First-principles data

Compound  System  Method  Remark  Result
the gas-phase dissociation GaMe2(SMe) → GaMe(SMe) + CH3  -  ωB97M-V//ωB97X-D3(BJ)  not checked against measurements  0 K bond dissociation energy 3.19 eV
OH-terminated amorphous HfO$_{2}$ (6.7 OH nm⁻²)  reaction OH* + Si(nBu)(OH)3 → C4H11O3Si* + H2O (Si(nBu)(OH)3 = butyltrihydroxysilane), 1.19 nm² cell, gas at 10 Pa  transition-state theory on HSE06-D3(BJ)//r²SCAN+rVV10  r2SCAN+rVV10 missed its lab check on sticking probabilities; a lower path may exist; one patch of a glass that a learned potential made; with estimated vibrations  activation energy for reaction out of the adsorbed state from the Arrhenius equation at 250 °C 0.39 eV; log10 of the rate constant from the adsorbed state in s⁻¹ at 250 °C 9.0; common logarithm of the rate coefficient for the reverse process (per second) at 250 °C 7.5; log10 of the reactive sticking coefficient at 250 °C 0.0